First-principles data

monoclinic cobalt iron selenide Co₃FeSe₄ [No. 8] by r²SCAN → D_calc 5.41 g/cm^3
triclinic zinc aluminum boride ZnAl₂B₂₈ [No. 1] by r²SCAN → D_calc 2.89 g/cm^3
CrGeON [Pmc21] by r²SCAN → D_calc 5.37 g/cm^3
InTaF6 [Fm-3m] by r²SCAN → D_calc 3.31 g/cm^3